{"compound": "ordered MgZr0.5Ti0.5", "space_group": "P4mm", "method": "GGA-PBEsol", "resistivity at 300 K [μΩ cm]": 27.2}
{"compound": "MgHfRuRh", "space_group": "F-43m", "method": "r²SCAN", "resistivity at 300 K [μΩ cm]": 8.2}
{"compound": "Ta4GaZnC2", "space_group": "P-6m2", "method": "GGA-PBEsol", "resistivity at 300 K [μΩ cm]": 27.6}
{"compound": "Hf4SnC2Se", "space_group": "P-6m2", "method": "r²SCAN", "resistivity at 300 K [μΩ cm]": 20.9}
{"compound": "HfZr2N2", "space_group": "Immm", "method": "GGA-PBEsol", "resistivity at 300 K [μΩ cm]": 29.9}
{"compound": "AgCu2AlS4", "space_group": "I-42m", "method": "GGA-PBEsol", "resistivity at 300 K [μΩ cm]": 58.2}
{"compound": "Y2SiTe", "space_group": "I41/amd", "system": "on the lattice of Y2SiSe", "method": "GGA-PBEsol", "resistivity at 300 K [μΩ cm]": 27.5}
{"compound": "TiIr2Al", "space_group": "I4/mmm", "method": "r²SCAN", "resistivity at 300 K [μΩ cm]": 31.1}
{"compound": "K2ZrRuO6", "space_group": "Fm-3m", "method": "GGA-PBEsol", "resistivity at 300 K [μΩ cm]": 12.4}
{"compound": "Mg4PdAl", "space_group": "I422", "method": "GGA-PBEsol", "resistivity at 300 K [μΩ cm]": 7.7}
{"compound": "VMoC2", "space_group": "R3m", "method": "r²SCAN", "resistivity at 300 K [μΩ cm]": 23.3}
{"compound": "face-centered cubic Au", "system": "+2% uniaxial strain along [110]", "expt.": "unstrained Au (Fm-3m): resistivity = 2.19 μΩ cm (annealed)", "method": "GGA-PBEsol", "resistivity at 300 K [μΩ cm]": 2.5}
{"compound": "CaAu5", "space_group": "F-43m", "system": "on the lattice of SrAu5", "method": "r²SCAN", "resistivity at 300 K [μΩ cm]": 46.9}
{"compound": "HfTiCN", "space_group": "I41md", "method": "GGA-PBEsol", "resistivity at 300 K [μΩ cm]": 17.2}
{"compound": "YTiAl", "space_group": "P4/nmm", "system": "on the lattice of YHfAl", "method": "GGA-PBEsol", "resistivity at 300 K [μΩ cm]": 114.4}
{"compound": "IrPt", "space_group": "R-3m", "method": "GGA-PBEsol", "resistivity at 300 K [μΩ cm]": 7.8}
{"compound": "SrRh4P3", "space_group": "P4/mmm", "method": "r²SCAN", "resistivity at 300 K [μΩ cm]": 21.0}
{"compound": "Pd3B2", "space_group": "R-3c", "method": "GGA-PBEsol", "resistivity at 300 K [μΩ cm]": 17.2}
{"compound": "W3TaSi8", "space_group": "P4/mmm", "method": "GGA-PBEsol", "resistivity at 300 K [μΩ cm]": 18.3}
{"compound": "Nb3Cu", "space_group": "Cmmm", "method": "GGA-PBEsol", "resistivity at 300 K [μΩ cm]": 19.4}
{"compound": "V3Zn", "space_group": "Cmmm", "method": "GGA-PBEsol", "resistivity at 300 K [μΩ cm]": 24.0}
{"compound": "MgScHf", "space_group": "P3m1", "method": "r²SCAN", "remark": "doubtful", "resistivity at 300 K [μΩ cm]": 138.5}
{"compound": "SrCaZnGa", "space_group": "F-43m", "system": "on the lattice of SrCaMgGa", "method": "r²SCAN", "resistivity at 300 K [μΩ cm]": 35.8}
{"compound": "VCu2", "space_group": "P6/mmm", "method": "GGA-PBEsol", "resistivity at 300 K [μΩ cm]": 23.7}